According to PBEsol, TaW7 (space group C2/m) (+0.8% uniaxial strain along [100]) has a density of states N(E) averaged over approximately EF ± 0.2 eV of 0.393 states/eV per atom, a strain energy Es of 0.991 meV atom⁻¹ and a uniaxial tensile stress (negative in compression) of 2.683 GPa.

According to rVV10, cubic LuRuZn4 (space group #216) (remark: doubtful: the average over energy may be far from the value at the Fermi level itself, and can even change the other way) has a density of states N(E) averaged over approximately EF ± 0.2 eV of 0.655 states/eV per atom.

According to PBEsol, triclinic ordered ZnS0.4Se0.4Te0.2 (space group #2) has a density of states N(E) averaged over approximately EF ± 0.2 eV of 0.116 states/eV per atom.

At the LDA level, monoclinic BiSe3Te (space group #11) (pressurized to 2 GPa) shows a density of states N(E) averaged over approximately EF ± 0.2 eV of 0.346 states/eV per atom.

At the BLYP level, tetragonal BiIn (space group #123) (pressurized to 2 GPa) shows a density of states N(E) averaged over approximately EF ± 0.2 eV of 0.569 states/eV per atom.

According to PBEsol, rhombohedral FeLa2NiO6 (space group #148) has a density of states N(E) averaged over approximately EF ± 0.2 eV of 0.476 states/eV per atom, a spin polarisation near the Fermi level of -92.31 % and a largest local spin magnetic moment μ_spin of 2.159 μB.

At the SCAN level, orthorhombic FeNi4Rh (space group #38) shows a density of states N(E) averaged over approximately EF ± 0.2 eV of 0.664 states/eV per atom, a spin polarisation near the Fermi level of -63.51 % and a largest local spin magnetic moment μ_spin of 3.143 μB.

At the OFR2 level, Pb2PtO2F2 (space group I4/mmm) (on the lattice of Ba2PtO2F2) shows a density of states N(E) averaged over approximately EF ± 0.2 eV of 0.474 states/eV per atom.

According to PBEsol, rhombohedral InSr (space group #166) (atoms initially in the CuPt-type arrangement) has a density of states N(E) averaged over approximately EF ± 0.2 eV of 0.869 states/eV per atom, an average vF of 5.230 10⁵ m/s, a Hill shear modulus of 9.23 GPa, a Young's modulus E in the Hill approximation of 24.68 GPa, an elastic stiffness constant C11 of 33.25 GPa and an elastic stiffness constant C12 of 15.87 GPa.

According to PBEsol, rhombohedral BePb4S5 (space group #166) has a density of states N(E) averaged over approximately EF ± 0.2 eV of 0.043 states/eV per atom.

At the BLYP level, tetragonal Cu2RhTi (space group #139) (ε_[100] = +3%, uniaxial) shows a density of states N(E) averaged over approximately EF ± 0.2 eV of 0.499 states/eV per atom, an average vF of 3.406 10⁵ m/s, a strain energy Es of 3.730 meV atom⁻¹ and a uniaxial tensile stress (negative in compression) of 2.930 GPa.

At the PBEsol level, rhombohedral C5Hf2Nb2W (space group #160) ((0001) plane strained biaxially by +1.6%, remaining dimensions unchanged) shows a density of states N(E) averaged over approximately EF ± 0.2 eV of 0.275 states/eV per atom, a strain energy Es of 12.70 meV atom⁻¹ and a mean biaxial stress (tension positive) of 10.80 GPa.

At the PBEsol level, tetragonal NiPdSn (space group #129) shows a density of states N(E) averaged over approximately EF ± 0.2 eV of 0.260 states/eV per atom.

According to WC, AgTl5 (space group P4/mmm) has a density of states N(E) averaged over approximately EF ± 0.2 eV of 0.497 states/eV per atom.

At the r2SCAN level, FeIn2SnO6 (space group R3) (remark: doubtful: the run may have ended in a false, metastable or unconverged electronic or spin state) shows a density of states N(E) averaged over approximately EF ± 0.2 eV of 0.481 states/eV per atom and a spin polarisation near the Fermi level of -94.80 %.

According to vdW-DF3-opt2, Mo2SnC (space group R3m) has a density of states N(E) averaged over approximately EF ± 0.2 eV of 0.704 states/eV per atom and an average vF of 3.944 10⁵ m/s.

At the WC level, hexagonal CaRh3Si2 (space group #191) shows a density of states N(E) averaged over approximately EF ± 0.2 eV of 0.298 states/eV per atom.

According to PBEsol, orthorhombic Fe7Ni (space group #47) (biaxially strained by +1% in the (100) plane) has a density of states N(E) averaged over approximately EF ± 0.2 eV of 1.148 states/eV per atom, a spin polarisation near the Fermi level of -13.57 %, a largest local spin magnetic moment μ_spin of 2.568 μB, a strain energy Es of 1.141 meV atom⁻¹ and a mean biaxial stress (tension positive) of 1.955 GPa.

According to PBEsol, tetragonal InNSc2Y (space group #123) (biaxially strained by +1.5% in the (100) plane) has a density of states N(E) averaged over approximately EF ± 0.2 eV of 0.477 states/eV per atom, a strain energy Es of 5.644 meV atom⁻¹ and a mean biaxial stress (tension positive) of 3.225 GPa.

According to PBEsol, monoclinic Al6CuRu2 (space group #12) has a density of states N(E) averaged over approximately EF ± 0.2 eV of 0.212 states/eV per atom.

According to rev-vdW-DF2, PbTeS4 (space group P2/m) has a density of states N(E) averaged over approximately EF ± 0.2 eV of 0.299 states/eV per atom, a Hill shear modulus of 9.78 GPa, a Young's modulus E in the Hill approximation of 26.61 GPa and a Poisson's ratio from the Hill-averaged bulk and shear moduli of 0.361.

According to OFR2, trigonal ordered Hf1.5Zr0.5BiP (space group #156) has a density of states N(E) averaged over approximately EF ± 0.2 eV of 0.261 states/eV per atom.

At the r2SCAN level, hexagonal Cr2GeN (space group #194) shows a density of states N(E) averaged over approximately EF ± 0.2 eV of 0.487 states/eV per atom, a spin polarisation near the Fermi level of 10.44 % and a largest local spin magnetic moment μ_spin of 2.682 μB.

At the SOGGA level, RbKNaAuF6 (space group F-43m) shows a density of states N(E) averaged over approximately EF ± 0.2 eV of 0.898 states/eV per atom.

At the PBEsol level, orthorhombic Pd3PtTa4 (space group #42) shows a density of states N(E) averaged over approximately EF ± 0.2 eV of 0.922 states/eV per atom.

According to r2SCAN, trigonal Hf2S5TeW (space group #156) (remark: doubtful) has a density of states N(E) averaged over approximately EF ± 0.2 eV of 0.243 states/eV per atom.

At the WC level, YLuSb (space group P4/nmm) (on the lattice of YScSb) shows a density of states N(E) averaged over approximately EF ± 0.2 eV of 0.719 states/eV per atom.

At the r2SCAN level, trigonal MgSe3SnZn (space group #156) shows a density of states N(E) averaged over approximately EF ± 0.2 eV of 0.025 states/eV per atom.

According to LDA, orthorhombic ordered Cd0.25Hg0.5Zn0.25O (space group #65) has a density of states N(E) averaged over approximately EF ± 0.2 eV of 0.171 states/eV per atom.

At the MS-B86bl level, tetragonal AsRh4Zn3 (space group #139) shows a density of states N(E) averaged over approximately EF ± 0.2 eV of 0.260 states/eV per atom.

According to r2SCAN+rVV10, TiNi5 (space group Cmmm) (-0.75% biaxial strain in the (001) plane) has a density of states N(E) averaged over approximately EF ± 0.2 eV of 0.995 states/eV per atom, a strain energy Es of 0.995 meV atom⁻¹ and a mean biaxial stress (tension positive) of -2.022 GPa.

At the OFR2 level, tetragonal Co3N2 (space group #139) shows a density of states N(E) averaged over approximately EF ± 0.2 eV of 0.295 states/eV per atom, a spin polarisation near the Fermi level of -36.32 % and a largest local spin magnetic moment μ_spin of 1.008 μB.